DFT results

Within r2SCAN meta-GGA, an interstitial boron atom at the commensurate interface between tetragonal MoSi2(110) and the N-terminated (0001) surface of WC-type TaN (1 solute per 0.71 nm², 4:9 surface unit cell match, twist angle 0.1°, TaN strain 2.8% and 2.5%) (remark: not checked against measurements; an idealized interface, with no sites tried inside the TaN; the host has moments that may be an artifact; the fracture surfaces are metastable) is found to have an E_seg,FS (interstitial site in bulk MoSi2, solute on the MoSi2 fracture surface, negative if favourable) of -2.20 eV.